First-principles data

## Si dangling-bond defect of the Si_2O≡Si type near the interface of HfO2 on Si(001), 0.4 Å into the Si from interface 1, the upper (001) face of Si against HfO2, total charge 0, reaction: Si• + H2O → Si-OH + H
LC-ωPBE results
remark: one path at one site in one model; the released atom ends up bonded, not free; an end point may not be fully relaxed; more than one step, with one saddle converged; not checked against measurements
E_a,rev: 0.77 eV

## wurtzite Ga0.75Sc0.25N with 4.17% B on the cation sublattice, single-domain, fully relaxed Ga34Sc12B2N48 supercell, one special quasi-random structure
LDA results
remark: the same calculation in r2SCAN+rVV10 missed its lab check
33 component of the piezoelectric strain tensor d: 9.4 pm/V
31 component of the piezoelectric strain tensor d: -3.8 pm/V
15 component of the piezoelectric strain tensor d: -3.2 pm/V
piezoelectric strain coefficient d33,f of a laterally clamped film, along c: 5.82 pm/V

## amorphous MoO3 with 4.1 OH/nm² (model of the native oxide on Mo), (ethylcyclopentadienyl)(pyrrolyl)ruthenium adsorbed, lateral cell area: 1.46 nm²
optB88-vdW//r²SCAN+rVV10 results
remark: not checked against measurements; one patch of a glass that a learned potential made
molecular ΔE_ads (negative for binding): -1.54 eV

## the aqueous equilibrium [SnF(H2O)3]⁺ ⇌ [SnF(OH)(H2O)2] + H⁺
r²SCAN-D4/SMD//B3LYP-D4 with no outer waters and a literature proton hydration energy results
remark: the same calculation in ωB97M-V/SMD missed its lab check; the method's mean absolute error on like measurements is 4.0 log units
acidity constant pK_a at 25 °C: 2.8

## otherwise unpassivated Si(001)-(2×1), reaction SiH3* → SiH2* + H* (decomposition of an adsorbed fragment; the group's H moves to a surface Si atom that is bonded to its site, and its Si atom bonds to a surface Si atom that is bonded to its site) at neighbouring atoms of two dimers in one row (Si-SiH3 and Si-H), 2.36 nm² slab cell
RPBE//r²SCAN+rVV10 results
remark: not checked against measurements; a state with two lone dangling bonds may have a lower, spin-polarized form
reaction energy ΔE: 0.03 eV

## Al(CH2CHCH2)/RhAl(110) with mixed Al/Rh termination
r²SCAN+rVV10//rev-vdW-DF2 results
remark: the same calculation in rev-vdW-DF2 missed its lab check
E_form (ref. Al(s), CH4(g), H2(g)): 1.87 eV

## amorphous In-Ga-O with In:Ga = 3:1, O atom (bonded to 2 In and 1 Ga; 2.96 Å from the defect) at interstitial H (charge -1; as a hydroxyl; nearest metals In at 2.6 Å, Ga at 2.6 Å, In at 2.8 Å, In at 2.8 Å and In at 3.1 Å)
HSE06 on r²SCAN geometries results
remark: such values missed their lab check; a learned potential made the glass; it may ionize in a larger cell; metals trap two of the electrons, and in HSE06 such forms are almost never as stable as charge +1; includes a lasting rearrangement of the glass; the sign means little, as η is near 1
¹⁷O C_Q: -3.86 MHz

## a-InGaZnO4 model prepared by cooling at 3 K/ps, Ga atom (neighbours O at 1.84, 1.85, 1.89 and 2.03 Å; nearest metal Ga at 2.73 Å; 1.61 Å from the defect) at an O vacancy (charge +1; the missing O was bonded to 1 In, 1 Ga and 1 Zn; nearest metals Ga at 1.6 Å, Zn at 1.8 Å, In at 2.0 Å, Zn at 3.4 Å and In at 3.4 Å)
r2SCAN results
remark: not checked against measurements; a learned potential made the glass; this method's Ga and In couplings were 30 to 70% too small in two measured radicals; the isotropic part lacks core polarization; this form is never the stable one in HSE06
isotropic hyperfine coupling a_iso of gallium-69: 614 MHz
smallest-magnitude principal value of the ⁶⁹Ga hyperfine tensor: 593 MHz
intermediate-magnitude principal value of the ⁶⁹Ga hyperfine tensor: 593 MHz
principal ⁶⁹Ga hyperfine coupling constant of largest magnitude: 657 MHz

## free-standing (101) slab of tetragonal (P42/nmc) Hf0.5Zr0.5O2 with 5 cation layers, indexed with a = 3.6 Å, b = 3.6 Å, c = 5.2 Å, alternating Hf/Zr planes, (2×1) surface cell, unpassivated
r²SCAN+rVV10 results
remark: not checked against measurements
cation interlayer distance d_1,2, counted from the surface and averaged over the two sides of the slab: 2.891 Å
cation interlayer distance d_2,3, counted from the surface and averaged over the two sides of the slab: 2.936 Å

## titanium nitride (Fm-3m, no. 225), helium in an interstitial position, preferred site, He with 4 N and 4 Ti as neighbors, referenced to gas-phase He
r²SCAN+rVV10 on rescaled r²SCAN geometries results
remark: not checked against measurements
solution energy without ZPE correction: 5.05 eV
solution energy including r2SCAN zero-point energy: 5.20 eV

## gas-phase reaction Ta(NtBu)(NEtMe)3 + H2 → Ta(NtBu)H(NEtMe)2 + HNEtMe
transition-state theory on ωB97M(2)//PBE0-D3(BJ) results
remark: not checked against measurements
log10 k_eff (s⁻¹) per molecule at 100 Pa co-reactant pressure and 200 °C: -7.9
log10 k_eff (s⁻¹) per molecule at 100 Pa co-reactant pressure and 300 °C: -5.9
log10 k_eff (s⁻¹) per molecule at 100 Pa co-reactant pressure and 400 °C: -4.5

## α-cristobalite SiO2(101) with 4.9 single silanols per nm², reaction O-H* + SiMeCl3 → O-SiMeCl2* + HCl (first ligand exchange), 1.63 nm² cell
transition-state theory on r²SCAN+rVV10 results
remark: this method missed its lab check on barriers
decadic logarithm of the rate of passage over the barrier (s⁻¹ per empty site) starting from gas at 1 Torr and 100 °C: -5.3
decadic logarithm of the rate of passage over the barrier (s⁻¹ per empty site) starting from gas at 1 Torr and 200 °C: -4.1
decadic logarithm of the rate of passage over the barrier (s⁻¹ per empty site) starting from gas at 1 Torr and 300 °C: -3.3
decadic logarithm of the rate of passage over the barrier (s⁻¹ per empty site) starting from gas at 1 Torr and 400 °C: -2.8
log10 k for the surface reaction of the adsorbed reactant (k in s⁻¹, 100 °C): 0.2
log10 k for the surface reaction of the adsorbed reactant (k in s⁻¹, 200 °C): 2.5